Computed values

* surface reaction CH<sub>2</sub>C_ads → CH<sub>2</sub>_ads + C<sub>ads</sub> on Si-terminated WSi<sub>2</sub>(112) in the tetragonal phase: harmonic transition-state theory on RPBE//rev-vdW-DF2 (remark: the surface itself rearranges; the saddle has no imaginary mode on a rigid slab; the saddle is mainly another motion than the bond's breaking) log10 of the forward rate constant in s⁻¹ at 200 °C 0.9, log10 of the forward rate constant in s⁻¹ at 300 °C 3.0, log10 of the forward rate constant in s⁻¹ at 400 °C 4.5, 300 °C reverse rate constant per site at unit coverages, log10(k/s⁻¹) 7.8
* the reaction CH3CH2CH2CH3* → CH3CH2CH2CH2* + H* on Mo/Si-terminated tetragonal MoSi2(110): harmonic transition-state theory on rev-vdW-DF2 (remark: this method missed its lab check on barriers) log10 of the forward rate constant in s⁻¹ at 200 °C 2.8, log10 of the forward rate constant in s⁻¹ at 300 °C 4.5, log10 of the forward rate constant in s⁻¹ at 400 °C 5.7, 300 °C reverse rate constant per site at unit coverages, log10(k/s⁻¹) 6.5, log10 of the reactive sticking probability at 300 °C -6.9
* reaction of adsorbed SiH<sub>4</sub> with adsorbed F to form adsorbed SiH<sub>3</sub> and adsorbed HF on the Si-terminated (111) surface of TiSi<sub>2</sub> in the C54 structure: harmonic transition-state theory on RPBE//rev-vdW-DF2 (remark: a pose with a barely broken bond is lower; the barrier may be far too high, as the path may not begin at the reactant's lowest pose) common logarithm of the rate constant of the forward reaction in s⁻¹ per site, at 200 °C and unit coverages -8.4, common logarithm of the rate constant of the forward reaction in s⁻¹ per site, at 300 °C and unit coverages -5.1, common logarithm of the rate constant of the forward reaction in s⁻¹ per site, at 400 °C and unit coverages -2.9
* CH<sub>2</sub>C(C)CH* → CH<sub>2</sub>CC* + CH* on Ru(10-11): harmonic transition-state theory on r2SCAN+rVV10//rev-vdW-DF2 (remark: the same calculation in rev-vdW-DF2 missed its lab check on barriers) log10 of the forward rate constant in s⁻¹ at 200 °C 6.5, log10 of the forward rate constant in s⁻¹ at 300 °C 7.7, log10 of the forward rate constant in s⁻¹ at 400 °C 8.6, 300 °C reverse rate constant per site at unit coverages, log10(k/s⁻¹) -1.3
* reaction Ir(EtCp)(cod)* → Ir(cod)* + (EtCp)* on Ir(111) precovered with 1.2 (EtCp) per nm², 1.61 nm² cell, cod: 1,5-cyclooctadiene: harmonic transition-state theory on RPBE//rev-vdW-DF2 (remark: the barrier may be too high, as the path starts above the reactants' lowest state; the saddle is mainly another motion than the bond's breaking; may be too fast, as any rise to the separated fragments isn't counted; the reactant is unbound in this method, so this means little) log10 of the forward rate constant in s⁻¹ at 200 °C -3.0, log10 of the forward rate constant in s⁻¹ at 300 °C -0.2, log10 of the forward rate constant in s⁻¹ at 400 °C 1.7
* the reaction CH3OH* → CH2OH* + H* on Si-terminated PtSi(011) (axes b < a < c): harmonic transition-state theory on optB88-vdW//rev-vdW-DF2 (remark: the same calculation in rev-vdW-DF2 missed its lab check on barriers) log10 of the forward rate constant in s⁻¹ at 200 °C -0.6, log10 of the forward rate constant in s⁻¹ at 300 °C 1.8, log10 of the forward rate constant in s⁻¹ at 400 °C 3.5, 300 °C reverse rate constant per site at unit coverages, log10(k/s⁻¹) -3.2, log10 of the reactive sticking probability at 300 °C -7.9
* reaction EtCpH* → (EtCp)* + H* on Al/Ni-terminated NiAl(110), EtCpH: 1-ethylcyclopentadiene: harmonic transition-state theory on RPBE//rev-vdW-DF2 (remark: the reactant is unbound in this method, so this means little) log10 of the forward rate constant in s⁻¹ at 200 °C 9.0, log10 of the forward rate constant in s⁻¹ at 300 °C 9.8, log10 of the forward rate constant in s⁻¹ at 400 °C 10.4
* NH<sub>3</sub> + Cl → NH<sub>2</sub> + HCl reaction with all species adsorbed on N/Ti-terminated TiN(100): harmonic transition-state theory on rev-vdW-DF2 (remark: this method missed its lab check on barriers; freeing the products takes more than this barrier; a lower minimum lies just before the saddle; no saddle, and the path may rise further; a reactant or product has no intact minimum) common logarithm of the rate constant of the forward reaction in s⁻¹ per site, at 200 °C and unit coverages -5.5, common logarithm of the rate constant of the forward reaction in s⁻¹ per site, at 300 °C and unit coverages -2.1, common logarithm of the rate constant of the forward reaction in s⁻¹ per site, at 400 °C and unit coverages 0.4
* reaction Ti(CH3)2Cp2* + H* → Ti(CH3)2(Cp)* + CpH* on Al-terminated Al3Ti(110): harmonic transition-state theory on rev-vdW-DF2 (remark: this method missed its lab check on barriers; only an estimate, as no saddle converged) common logarithm of the rate constant of the forward reaction in s⁻¹ per site, at 200 °C and unit coverages -6.9, common logarithm of the rate constant of the forward reaction in s⁻¹ per site, at 300 °C and unit coverages -3.3, common logarithm of the rate constant of the forward reaction in s⁻¹ per site, at 400 °C and unit coverages -0.8, 300 °C reverse rate constant per site at unit coverages, log10(k/s⁻¹) -5.0
* reaction Co(tmeda)* → Co* + tmeda* on Co(0001), tmeda: tetramethylethylenediamine: harmonic transition-state theory on optB88-vdW//rev-vdW-DF2 (remark: the same calculation in rev-vdW-DF2 missed its lab check on barriers) log10 of the forward rate constant in s⁻¹ at 200 °C -1.8, log10 of the forward rate constant in s⁻¹ at 300 °C 0.8, log10 of the forward rate constant in s⁻¹ at 400 °C 2.6, 300 °C reverse rate constant per site at unit coverages, log10(k/s⁻¹) 8.6
* reaction Ta(CH3NCH2)(N(CH3)2)* → Ta(N(CH3)2)* + CH3NCH2* on Al-terminated Al3Ta(110): harmonic transition-state theory on RPBE//rev-vdW-DF2 (remark: a much lower path may exist) log10 of the forward rate constant in s⁻¹ at 200 °C -5.7, log10 of the forward rate constant in s⁻¹ at 300 °C -2.3, log10 of the forward rate constant in s⁻¹ at 400 °C 0.0, 300 °C reverse rate constant per site at unit coverages, log10(k/s⁻¹) 5.6
* elementary step HCN* → CN* + H* on the N-terminated (10-11) surface of ε-phase TaN: harmonic transition-state theory on RPBE//rev-vdW-DF2 log10 of the forward rate constant in s⁻¹ at 200 °C 3.4, log10 of the forward rate constant in s⁻¹ at 300 °C 5.2, log10 of the forward rate constant in s⁻¹ at 400 °C 6.4, 300 °C reverse rate constant per site at unit coverages, log10(k/s⁻¹) 3.9, log10 of the reactive sticking probability at 300 °C 0.0